Simulation summary

When substitutional hydrogen on the arsenic site in As1 Ga1 (neutral, H relaxed off-center, resembling a vacancy-interstitial pair) is calculated with r²SCAN, the H displacement from the ideal lattice site is 1.03 angstrom. When the etch step (*O)3Si(CH3) + HF(g) + NH3(g) → (*O)2SiF(CH3) + *OH + NH3(g) (HF breaking the Si-O back bond, with NH3 as the proton's relay) on amorphous SiO2 functionalized with Si-CH3 at 4.1 groups per nm² (reaction site: Si, initial bonds to O: 1.61, 1.64 and 1.66 Å, to C: 1.84 Å, bond broken: 1.66 Å, cell area: 1.45 nm²) is calculated with r²SCAN+rVV10 (remark: this method missed its lab check on barriers; may include the release of crowding strain; one patch of a glass that a learned potential made; one site of one small amorphous model), the activation energy Ea with respect to the adsorbed reactant state is 0.35 eV, the relative TS energy (separated reactants = 0) is -0.88 eV and the reverse barrier from the adsorbed products is 1.53 eV.